First-principles data

Task: estimate the LAK on r2SCAN geometries result for F-43m AlP containing 3.8×10²⁰ cm⁻³ of O_P defects (1.56% of P sites) (periodic array of neutral dopants, at the undoped r2SCAN lattice, site symmetry 3m, no spin-orbit coupling) (remark: not checked against measurements; one dopant per cell can't show mixed charge states).
Answer: number of mobile carriers per dopant in the bands of the host 0.00

Q: What does r2SCAN+rVV10 on rev-vdW-DF2 geometries give for an ordered monolayer of C6H6O (R-OH → RO* + ½ H2, R = phenyl) on pristine Mo(110) (3.58 molecules per nm², 1 per cell) (remark: not checked against measurements; a ring has leant over, and binds through its carbons)?
A: The ΔE_rxn per molecule (vs uncoated surface + gas, negative if favourable) is -2.13 eV.

Q: What does B3LYP-D4/C-PCM give for the intermediate in the aqueous cleavage of the B-O bond of B(OH)2-OSi(OH)3 (a cluster model of borosilicate glass) by HF2⁻ (2 further explicit waters, etchant at 1 mol/L, associative path; at this point: adduct)?
A: The B–O(leaving group) distance is 1.445 angstrom, the new B–F bond length is 1.441 angstrom and the entering group–reaction centre–leaving group bond angle is 108 deg.

Q: What does r²SCAN give for a Zn atom (bonded to 4 O; to 3 O without the defect; 3.70 Å from the defect) at an O vacancy holding two H (charge +2; as one H on metal and a hydroxyl; the missing O was bonded to 2 In and 1 Zn; nearest metals Zn at 1.9 Å, In at 2.0 Å, In at 2.0 Å, In at 3.2 Å and Zn at 3.9 Å) in a-In-Zn-O (cation ratio In:Zn = 1:2) (remark: not checked against measurements; a learned potential made the glass; without the cell's charged background, about 0.2 eV higher per unit of positive charge; with the core hole its sign may differ)?
A: The initial-state Zn 1s core-level shift (CLS) from the mean Zn binding energy in the defect-free film is 0.49 eV and the Zn 1s BE shift (initial state only, same atom, defective minus pristine) is -0.19 eV.

Q: What does HSE06 on r2SCAN geometries give for a Zn atom (bonded to 4 O; 3.94 Å from the defect) at interstitial H (charge -1; as H on metal; nearest metals Zn at 1.7 Å, Zn at 1.8 Å, Zn at 1.9 Å, Zn at 2.6 Å and Zn at 3.3 Å) in amorphous Ga-Zn oxide (Ga:Zn = 1:2) (remark: such values missed their lab check; a learned potential made the glass; usually not the lowest form at this charge)?
A: The zinc-67 quadrupolar coupling C_Q is 26.8 MHz.

Task: estimate the r2SCAN+rVV10 result for Li-Al co-doped h-BN-like ZnO (4.17% Li, 4.17% Al of cation sites), constrained to be planar (stress-free, one quasi-random Zn44Li2Al2O48 cell).
Answer: Zn effective coordination number 4.4, average length of bonds to Zn 2.020 angstrom, Li effective coordination number 4.1, average length of bonds to Li 2.019 angstrom, Al effective coordination number 4.7 and average length of bonds to Al 1.863 angstrom

Q: What does r2SCAN ΔSCF on r2SCAN+rVV10 geometries give for a Ti atom (in C4H13N2OTi; bonded to O and 2 N, and to O of the surface) of the adsorbed product of the step O-Ti(NMe2)3* + OH → O-Ti(NMe2)2(OH)* + NMe2 (earlier: Ti(NMe2)4 binds at O-H and loses NMe2 as HNMe2) on anatase TiO₂(001) hydroxylated to 4.7 terminal OH groups/nm² (coverage 0.78 per nm²) (remark: not checked against measurements; the real surface's full reconstruction is left out; the product may have lower forms; less sure for a transition metal in a compound)?
A: The core-level Ti 2p3/2 binding-energy shift (relative to Ti bonded to 4 N in gaseous Ti(NMe2)4) is 0.89 eV, the initial-state part of the Ti 2p3/2 shift (relative to Ti bonded to 4 N in gaseous Ti(NMe2)4) is 1.45 eV and the final-state (screening) part of the Ti 2p3/2 shift (relative to Ti bonded to 4 N in gaseous Ti(NMe2)4) is -0.56 eV.

Task: estimate the r2SCAN on r2SCAN+rVV10 geometries result for O-doped 2H-WSe₂ (P63/mmc) with 2.08% of Se sites substituted (6.7×10²⁰ cm⁻³) (bulk layered crystal, periodic array of neutral dopants, at the undoped r2SCAN+rVV10 lattice, no spin-orbit coupling) (remark: not checked against measurements).
Answer: ΔEV on doping (host-core aligned) 0.041 eV, unfolded spectral weight of the valence band maximum 96 %, proportion of the VBM wavefunction residing on O 1.3 %, dopant-induced CB edge shift (host-core reference) 0.040 eV, conduction-band-edge spectral weight after doping 96 % and projection of the CBM state onto O 0.3 %

Q: What does HSE give for the Au_Si–Ga_Si pair in c-Si (in its lowest form at each charge)?
A: The formation enthalpy change ΔHf of the defect (q = -1, EF = E_VBM) at -1.5% hydrostatic volumetric strain is 62 meV, the formation enthalpy change ΔHf of the defect (q = -1, EF = E_VBM) at +1.5% hydrostatic volumetric strain is -64 meV, the ΔEf at -2% biaxial strain in the (001) plane, lowest-energy defect orientation, q = -1, EF = E_VBM is -158 meV, the ΔEf at +2% biaxial strain in the (001) plane, lowest-energy defect orientation, q = -1, EF = E_VBM is -403 meV, the change in defect formation energy at -1% strain under uniaxial stress along [110] for charge state -1, most favorable orientation, Fermi level at the VBM is -114 meV and the change in defect formation energy at +1% strain under uniaxial stress along [110] for charge state -1, most favorable orientation, Fermi level at the VBM is -161 meV.

Task: estimate the optB88-vdW//rev-vdW-DF2 result for Cu(hfac)(cod)* → Cu(cyclo[CH₂CH₂CHCHCH₂CHCHCH])(hfac)* + H* on Al-terminated θ-CuAl₂(001) at 3.8 CH₃ per nm² precoverage (1.83 nm² cell, cod: 1,5-cyclooctadiene, hfac: hexafluoroacetylacetonate) (remark: the same calculation in rev-vdW-DF2 missed its lab check on clean surfaces' barriers; the surface itself rearranges; the search may have missed a lower arrangement of the layer).
Answer: ETS relative to the gas-phase reactant -2.06 eV

Q: What does r²SCAN give for Ag interstitial in a-Zr₂Al₂O₇ (charge +1, Fermi level at mid-gap, mean over cells' lowest sites) (remark: not checked against measurements; a learned potential made the glass)?
A: The formation energy in the Ag-rich limit (bulk Ag reference) is 1.72 eV and the solution energy relative to an isolated Ag atom is -1.15 eV.

Task: estimate the rev-vdW-DF2 result for an ordered monolayer of the sulfonic acid C18H38O3S (R-SO3H → RSO3* + ½ H2, R = octadecyl) on pristine Rh(111) (remark: not checked against measurements; a small difference, which magnifies errors).
Answer: differential reaction energy per molecule from 3.22 to 4.02 molecules/nm² (negative = favorable) -3.0 eV and differential reaction energy per molecule from 4.02 to 4.60 molecules/nm² (negative = favorable) -2.6 eV

Task: estimate the HSE06 ΔSCF on r2SCAN geometries result for the Zn_Cu–Zn_Cu pair in cuprite Cu₂O (charge 0, atom: Zn with 2 O at 1.96 Å and 1 Zn at 2.34 Å, part of the defect) (remark: such values missed their lab check, which had only other elements).
Answer: ΔEB(Zn 2p) relative to Zn_Cu (q = +1) -1.89 eV

Q: What does r2SCAN on HSE06 geometries give for As on C's site next to Be on C's site in C (space group Fd-3m) (charge 0, spin 1/2, about C3v symmetry, nucleus: Be with 3 C at 1.62 Å and 1 As at 1.89 Å, part of the defect, 1.89 Å from the atom with the most spin)?
A: The ⁹Be Fermi contact parameter is -48.1 MHz, the dipolar hyperfine coupling constant T of ⁹Be (A∥ = a_iso + 2T) is -1.18 MHz, the quadrupole interaction constant eQV_zz/h for ⁹Be is 2.11 MHz and the spin-up minus spin-down electron count in the atom's Voronoi cell is 0.115 electrons.

Q: What does LDA on rescaled PBEsol geometries give for the step along [001] on the (110) surface of Ir (space group Fm-3m) (unreconstructed, one layer high) (remark: not checked against measurements; not converged with the slab's thickness or the k-mesh; not resolved from the numerical error)?
A: The prefactor A of the repulsive energy per unit length A/w² between steps a distance w apart is 368 meV Å.

Task: estimate the harmonic transition-state theory on RPBE//rev-vdW-DF2 result for the reaction AlH3(N(CH3)3)* → AlH2(N(CH3)3)* + H* on Al-terminated Al3Ta(110) precovered with 7.2 Cl per nm² (1.4 nm² cell) (remark: the surface itself rearranges; an adsorbed state may be short-lived; the layer has a lower arrangement that the search missed; may include a further rebuilding of the surface; may be too fast, as any rise to the separated fragments isn't counted).
Answer: log10 k_fwd (s⁻¹) at 200 °C 10.9, log10 k_fwd (s⁻¹) at 300 °C 11.2 and log10 k_fwd (s⁻¹) at 400 °C 11.4

Q: What does HSE give for the polar Pca2₁ phase of ZrO₂ with 3.12 cat.% La and 3.12 cat.% V (stress-free, one quasi-random Zr30LaVO64 cell) (remark: not checked against measurements)?
A: The cell length a is 5.314 angstrom, the cell length b is 5.071 angstrom and the c-axis lattice constant is 5.102 angstrom.

Task: estimate the HSE06 + one-dimensional multiphonon theory result for the Sn_Ga–V_O pair in monoclinic Ga₂O₃ (on the Ga site with 6 O neighbours at a mean 2.00 Å and the O site with 4 Ga neighbours at a mean 2.01 Å, net spin 1 μB at charge +2 and 0 μB at charge +1, in a metastable form at charge +2 and +1) (remark: one charge is never the lowest (negative U); the pair isn't bound at some charges; the host also self-traps holes; the repulsion is overstated; such values missed their lab check badly, and real capture can be far faster).
Answer: hole capture cross-section σp at 300 K via direct multiphonon emission, defect charge q = +1 before capture 2.1e-23 cm², hole capture cross-section σp at 450 K via direct multiphonon emission, defect charge q = +1 before capture 5.4e-22 cm², hole trapping coefficient at 300 K via direct multiphonon emission, trap charge state +1 prior to capture 1.3e-16 cm³/s and local Arrhenius activation energy of the cross-section for capturing a hole at charge +1, near 300 K 0.21 eV

Task: estimate the PBEsol on HSE06 geometries result for the Fe_Ga–Li_Ga pair in wurtzite GaN (charge 0, spin 5/2, about C1 symmetry, nucleus: Li with 4 N at 1.93 to 2.30 Å, part of the defect, 3.17 Å from the atom with the most spin) (remark: the ground state is unsure; may be spin-contaminated; not a gapped ground state in this method; the sign means little, as η is near 1).
Answer: ⁷Li quadrupole coupling constant (QCC) 0.23 MHz

Task: estimate the HSE result for the Agᵢ defect in monoclinic HfO₂ (charge 0, spin 1/2, about C1 symmetry, nucleus: Hf with 7 O at 2.06 to 2.27 Å and 1 Ag at 2.75 Å, 2.75 Å from the atom with the most spin) (remark: hardly checked against measurements for such a metal; this charge is never the stable one; the orbital term is left out, and may be large; the isotropic part lacks core polarization).
Answer: ¹⁷⁷Hf A-tensor eigenvalue of smallest magnitude -0.04 MHz, principal component of A(¹⁷⁷Hf) with the second-largest magnitude 2.21 MHz and principal component of A(¹⁷⁷Hf) with the largest absolute value 14.8 MHz

Q: What does LDA give for the polar Pca2₁ phase of HfO₂ with 12.5 cat.% Al and 6.25 cat.% Mo (stress-free, one quasi-random Hf26Al4Mo2O64 cell, uniform polarization reversal through the tetragonal structure) (remark: the same calculation in r2SCAN+rVV10 missed its lab check; the tetragonal structure is distorted; real films switch at far lower fields)?
A: The forward-switching intrinsic Ec, from the steepest gradient of the energy–polarization path is 12.0 MV/cm and the intrinsic switching field from the maximum slope of the energy path, backward is 17.7 MV/cm.

Q: What does HSE give for the N_Sb defect in GaAlSb₂ (space group P4̄m2) (an ordered alloy, with the pure elements as reservoirs) (remark: not checked against measurements)?
A: The defect formation energy at mid-gap is 1.19 eV, the stable charge state q at midgap EF is 0.00 e, the ΔEf(q = 0) with the Fermi energy at the VBM is 1.19 eV and the ΔEf(q = -2) with the Fermi energy at the VBM is 3.31 eV.

Task: estimate the harmonic transition-state theory on rev-vdW-DF2 result for the reaction NiCp(NO)* → Ni(NO)* + (Cp)* on Si-terminated NiSi2(111) precovered with 7.8 Cl per nm² (1.15 nm² cell) (remark: this method missed its lab check on clean surfaces' barriers; an adsorbed state may be short-lived; the surface itself rearranges; the layer rearranges into a higher form than its reference, and a lower one may exist; only an estimate, as no saddle converged; may be too fast, as any rise to the separated fragments isn't counted).
Answer: log10 k_fwd (s⁻¹) at 200 °C -1.2, log10 k_fwd (s⁻¹) at 300 °C 0.7 and log10 k_fwd (s⁻¹) at 400 °C 2.0

Task: estimate the RPBE ΔSCF on r2SCAN+rVV10 geometries result for a Hf atom (in C4H12HfN2; bonded to 2 N, and to N of the surface) of the adsorbed product of the step Hf(NMe2)3* → Hf(NMe2)2* + NMe2* (earlier: Hf(NMe2)4 dissociates at its bond to NMe2) on bare, unpassivated (100) TiN (coverage 0.86 per nm²) (remark: its lab check passed, but had no case like this; the program warned about the relaxation's electronic state; its calibration, in a metal, may not carry over; the product may have lower forms; less sure for a transition metal in a compound).
Answer: Hf 4f7/2 core-level binding energy relative to EF (calibrated against one experimental peak) 14.74 eV